DFT (r2SCAN) predicts that an O atom (bonded to 1 In and 2 Ga; to 1 In, 2 Ga and 1 Zn without the defect; 2.85 Å from the defect) at an O vacancy holding one H (charge -1; as H on metal; the missing O was bonded to 1 In, 1 Ga and 2 Zn; nearest metals Ga at 2.0 Å, In at 2.1 Å, Zn at 2.3 Å, Zn at 2.4 Å and In at 3.6 Å) in amorphous InGaZnO4 (remark: such values missed their lab check; a learned potential made the glass; it may ionize in a larger cell; metals trap two of the electrons, and in HSE06 such forms are almost never as stable as charge +1) has a NQCC C_Q for ¹⁷O of 5.19 MHz and an electric field gradient asymmetry parameter of 0.58.